Task: estimate the HISS result for an O vacancy with 2 N in place of 2 O beside it near the interface of amorphous Al2O3 on amorphous InGa3Zn2O8 (0.3 Å into the amorphous InGa3Zn2O8 from interface 1) (remark: one site in one model; shallow levels aren't counted; the defect moves or rebonds away from this site; includes a wider rearrangement of the stack).
Answer: q(E_F = E_VBM), a-InGa3Zn2O8 4 e and equilibrium defect charge in the n-type limit, E_F = E_C of amorphous InGa3Zn2O8 0.00 e